{"compound": "Hf4TaC5", "space_group": "R-3m", "system": "(10-11) surface, ending in half a plane of C over Hf, C, Hf, C and Ta", "method": "r2SCAN meta-GGA", "γ_surf [J m-2]": 3.6}
{"compound": "SrPdP", "space_group": "P63/mmc", "system": "(10-10) surface, ending in P (out of PdP) over Pd (out of PdP) and 2 Sr", "method": "r2SCAN meta-GGA", "γ_surf [J m-2]": 1.2}
{"compound": "(0001) NiPdO₃ surface", "space_group": "R-3, #148", "system": "terminated by Ni over 3 O", "method": "r²SCAN+U", "γ_surf [J m-2]": 1.0}
{"compound": "Ni₂Si (dinickel silicide)", "space_group": "Pnma, #62", "system": "(210) surface plane, terminated by NiSi over Ni", "method": "r2SCAN meta-GGA", "γ_surf [J m-2]": 1.9}
{"compound": "(01-11) ordered Cs₁.₅Na₀.₅MoO₄ surface", "space_group": "P-3m1, #164", "system": "terminated by a half layer of Cs over O", "method": "r2SCAN meta-GGA", "γ_surf [J m-2]": 0.2}
{"compound": "(100) B3 zinc monoxide surface", "system": "terminated by a half layer of Zn over O", "method": "r2SCAN meta-GGA", "γ_surf [J m-2]": 1.8}
{"compound": "(102) KSmF₄ surface", "space_group": "Pnma, #62", "system": "terminated by F over KF", "method": "r2SCAN meta-GGA", "γ_surf [J m-2]": 0.6}
{"compound": "SmTiO3", "space_group": "Pnma", "system": "(010) surface, ending in half a plane of SmO over O", "method": "r²SCAN+U", "γ_surf [J m-2]": 2.1}
{"compound": "(100) L12 TaRh₃ surface", "system": "terminated by a half layer of Rh over TaRh", "method": "r2SCAN meta-GGA", "γ_surf [J m-2]": 3.1}
{"compound": "(11-22) SrGeWO₆ surface", "space_group": "P312, #149", "system": "terminated by a half layer of O over O, a half layer of O and SrGeW", "method": "r2SCAN meta-GGA", "γ_surf [J m-2]": 0.8}
{"compound": "LaCuTeSe", "space_group": "P21/c", "system": "(011) surface, ending in Cu over Te", "method": "r²SCAN+rVV10", "γ_surf [J m-2]": 0.7}
{"compound": "(101) La₂BiN surface", "space_group": "P4/nmm, #129", "system": "terminated by Bi over La", "method": "r²SCAN+rVV10", "γ_surf [J m-2]": 1.2}
{"compound": "ErIrSi", "space_group": "Pnma", "system": "(100) surface, ending in half a plane of Er over Ir", "method": "r2SCAN meta-GGA", "γ_surf [J m-2]": 1.8}
{"compound": "(111) Dy₃SnC surface", "space_group": "Pm-3m, #221", "system": "terminated by a half layer of C over Dy₃Sn", "method": "r2SCAN meta-GGA", "γ_surf [J m-2]": 1.6}
{"compound": "(100) V₃Al₂C surface", "space_group": "P4₁32, #213", "system": "terminated by a half layer of VC over Al", "method": "r2SCAN meta-GGA", "γ_surf [J m-2]": 2.7}
{"compound": "(103) PuRh₂Si₂ surface", "space_group": "I4/mmm, #139", "system": "terminated by Rh over Si", "method": "r2SCAN meta-GGA", "γ_surf [J m-2]": 1.6}
{"compound": "(10-12) LaSc(PO₄)₂ surface", "space_group": "P-3m1, #164", "system": "terminated by O over PO₃", "method": "r2SCAN meta-GGA", "γ_surf [J m-2]": 0.7}
{"compound": "LiSr4Si4N8F", "space_group": "P4nc", "system": "(100) surface, ending in SrSi over N", "method": "r2SCAN meta-GGA", "γ_surf [J m-2]": 2.8}
{"compound": "(001) ScVP surface", "space_group": "P4/nmm, #129", "system": "terminated by Sc over P", "method": "r2SCAN meta-GGA", "γ_surf [J m-2]": 1.5}
{"compound": "(101) stannite-type AZTS surface", "system": "terminated by a half layer of Zn over S", "method": "r2SCAN meta-GGA", "γ_surf [J m-2]": 0.5}
{"compound": "Hf3TaN", "space_group": "Pm-3m", "system": "(111) surface, ending in half a plane of N over Hf3Ta", "method": "r2SCAN meta-GGA", "γ_surf [J m-2]": 2.5}
{"compound": "CuS₂ (copper disulphide)", "space_group": "Pnnm, #58", "system": "(010) surface plane, terminated by S over Cu", "method": "r2SCAN meta-GGA", "γ_surf [J m-2]": 0.3}
{"compound": "Ag2ZnI4", "space_group": "Pmn21", "system": "(110) surface, ending in Zn over I", "method": "r²SCAN+rVV10", "γ_surf [J m-2]": 0.3}
{"compound": "(110) PdGe₂ surface", "space_group": "Fm-3m, #225", "system": "terminated by a half layer of PdGe₂ over PdGe₂", "method": "r2SCAN meta-GGA", "γ_surf [J m-2]": 0.8}
{"compound": "CeSb₂ (cerium diantimonide)", "space_group": "Cmce, #64", "system": "(111) surface plane, terminated by Sb over Ce and Ce", "method": "r²SCAN+rVV10", "γ_surf [J m-2]": 1.0}
{"compound": "(0001) Y₂CoRu₃ surface", "space_group": "R-3m, #166", "system": "terminated by a half layer of Co over Y", "method": "r2SCAN meta-GGA", "γ_surf [J m-2]": 1.8}
{"compound": "(001) AgMgNiF₆ surface", "space_group": "C2/c, #15", "system": "terminated by a half layer of Ag over 3 F", "method": "r²SCAN+U", "γ_surf [J m-2]": 0.7}
{"compound": "PtB2S4O16", "space_group": "P-1", "system": "(-111) surface, ending in O (out of BO) over O, B (out of BO) and 4 O", "method": "r²SCAN+rVV10", "γ_surf [J m-2]": 0.3}
{"compound": "(100) Pr₂Pd₂In surface", "space_group": "P4/mbm, #127", "system": "terminated by a half layer of In over Pd", "method": "r2SCAN meta-GGA", "γ_surf [J m-2]": 1.1}
{"compound": "Mg₂C₃ (dimagnesium tricarbide)", "space_group": "Pnnm, #58", "system": "(011) surface plane, terminated by Mg over C", "method": "r2SCAN meta-GGA", "γ_surf [J m-2]": 0.9}
{"compound": "(101) BaPd₂SbP surface", "space_group": "I4/mmm, #139", "system": "terminated by a half layer of Pd over Ba", "method": "r2SCAN meta-GGA", "γ_surf [J m-2]": 0.9}
{"compound": "(110) ZnFeAlO₄ surface", "space_group": "Imma, #74", "system": "terminated by a half layer of Zn over FeAlO₄", "method": "r²SCAN+U", "γ_surf [J m-2]": 1.4}